Computed values

clean Ru(0001), reaction Ru(dmbd)(CO)3 → Ru(dmbd)(CO)2* + CO* (Ru(dmbd)(CO)3 = tricarbonyl(2,3-dimethylbutadiene)ruthenium) at a full inhibitor layer of trimethoxy(propyl)silane (bound by Si(nPr)(OMe)3 → SiC6H15O3* + ½ H2; 1.9 per nm²), supercell area 1.57 nm², p_gas = 10 Pa by transition-state theory on optB88-vdW//r²SCAN+rVV10 (remark: not checked against measurements; from a constrained structure, not a true saddle; the inhibitors move aside, over an unknown barrier; the top may be a constrained point on the way into the layer; with estimated vibrations) → log10 of the net rate per site in s⁻¹ at 150 °C, ignoring competing reactions -33.4, log10 of the net rate per site in s⁻¹ at 250 °C, ignoring competing reactions -27.5, log10 of the net rate per site in s⁻¹ at 350 °C, ignoring competing reactions -23.4
amorphous SiO2 with 4.1 OH per nm², reaction C2H2N3* + H* → triazole at a full inhibitor layer of 1,2,4-triazole (bound by triazole + OH* → C2H2N3* + H2O; 3.4 per nm²), 1.45 nm² cell by transition-state theory on optB88-vdW//r²SCAN+rVV10 (remark: r2SCAN+rVV10 missed its lab check on layers' densities and losses; a lower path may exist; one patch of a glass that a learned potential made; the adsorbed product is no minimum; the loss may only thin the layer; the products lie above the transition state; the slab has a lower form) → log10 of the net rate per site in s⁻¹ at 150 °C, ignoring competing reactions -6.2, log10 of the net rate per site in s⁻¹ at 250 °C, ignoring competing reactions -1.7, log10 of the net rate per site in s⁻¹ at 350 °C, ignoring competing reactions 1.4, log10 of the net rate per site in s⁻¹ at 450 °C, ignoring competing reactions 3.6
a-Si3N4 with an areal density of 4.3 per nm² for NH2 and 4.3 per nm² for NH, reaction N-H* + MoCl5 → N-MoCl4* + HCl at a full inhibitor layer of butylamine (bound by BuNH2 → C4H11N*; 1.7 per nm²), supercell area 1.16 nm², p_gas = 10 Pa by transition-state theory on optB88-vdW//r²SCAN+rVV10 (remark: not checked against measurements; an unconfirmed saddle; its edge-sharing tetrahedra may be unusually reactive; one patch of a glass that a learned potential made; the separated products may be too high; the slab has a lower form; with estimated vibrations) → log10 of the net rate per site in s⁻¹ at 250 °C, ignoring competing reactions 4.1, log10 of the net rate per site in s⁻¹ at 400 °C, ignoring competing reactions 4.1, log10 of the net rate per site in s⁻¹ at 550 °C, ignoring competing reactions 4.0
clean W(110), reaction Hf(NMe2)4 → Hf(NMe2)3* + NMe2* (Hf(NMe2)4 = tetrakis(dimethylamido)hafnium) at a full inhibitor layer of 3-hexyne (bound by hexyne → C6H9* + ½ H2; 3.4 per nm²), supercell area 1.48 nm², p_gas = 10 Pa by transition-state theory on rev-vdW-DF2//r²SCAN+rVV10 (remark: not checked against measurements; from a constrained structure, not a true saddle; the final products' energy is unknown; with estimated vibrations) → log10 of the net rate per site in s⁻¹ at 150 °C, ignoring competing reactions -44.6, log10 of the net rate per site in s⁻¹ at 250 °C, ignoring competing reactions -37.4, log10 of the net rate per site in s⁻¹ at 350 °C, ignoring competing reactions -32.5
amorphous Al2O3 surface bearing 7.2 OH groups per nm², reaction O-H* + MoCl5 → O-MoCl4* + HCl at a full inhibitor layer of benzenethiol (bound by PhSH + OH* → C6H5S* + H2O; 2.7 per nm²), supercell area 1.11 nm², p_gas = 10 Pa by transition-state theory on optB88-vdW//r²SCAN+rVV10 (remark: not checked against measurements; from a constrained structure, not a true saddle; one patch of a glass that a learned potential made; the separated products may be too high; the slab has a lower form; with estimated vibrations) → log10 of the net rate per site in s⁻¹ at 250 °C, ignoring competing reactions -3.3, log10 of the net rate per site in s⁻¹ at 400 °C, ignoring competing reactions -2.3, log10 of the net rate per site in s⁻¹ at 550 °C, ignoring competing reactions -2.3
clean Cu(111), reaction [C4H9S]* + HfCp(NMe2)3 → NMe2* + [C4H9S]Hf(C5H5)(NMe2)2* (HfCp(NMe2)3 = (cyclopentadienyl)tris(dimethylamido)hafnium) at a full inhibitor layer of diethyl sulfide (bound by Et2S → C4H9S* + ½ H2; 2.7 per nm²), supercell area 1.48 nm², p_gas = 10 Pa by transition-state theory on r²SCAN+rVV10 (remark: not checked against measurements; an unconfirmed saddle; the product can fall back, so it assumes a further step that takes 1 s; with estimated vibrations) → log10 of the net rate per site in s⁻¹ at 150 °C, ignoring competing reactions -26.3, log10 of the net rate per site in s⁻¹ at 250 °C, ignoring competing reactions -24.3, log10 of the net rate per site in s⁻¹ at 350 °C, ignoring competing reactions -22.8
amorphous HfO2 surface bearing 6.7 OH groups per nm², reaction O-H* + HfCp2Me2 → O-Hf(C5H5)2Me* + CH4 (HfCp2Me2 = bis(cyclopentadienyl)dimethylhafnium) at a full inhibitor layer of (dimethylamino)trimethylsilane (bound by SiMe3(NMe2) + H* → SiC3H9* + C2H7N; 2.5 per nm²), supercell area 1.19 nm², p_gas = 10 Pa by transition-state theory on ωB97M-V//r²SCAN+rVV10 (remark: not checked against measurements; one patch of a glass that a learned potential made; with estimated vibrations) → log10 of the net rate per site in s⁻¹ at 150 °C, ignoring competing reactions -19.3, log10 of the net rate per site in s⁻¹ at 250 °C, ignoring competing reactions -16.2, log10 of the net rate per site in s⁻¹ at 350 °C, ignoring competing reactions -14.0